Q: What does BSE on r2SCAN give for NF3 in Pa-3 (element: F)?
A: The BSE core-exciton binding energy of the first F K-edge peak is 8.9 eV and the F K-edge XLD is 0.00 Mb.

Q: What does BSE on r2SCAN give for NOF3 in Pa-3 (element: F)?
A: The BSE core-exciton binding energy of the first F K-edge peak is 7.1 eV and the F K-edge XLD is 0.00 Mb.

Task: estimate the BSE on r2SCAN result for OF2 in #41 (element: F).
Answer: BSE core-exciton binding energy of the first F K-edge peak 10.1 eV and F K-edge XLD 4.17 Mb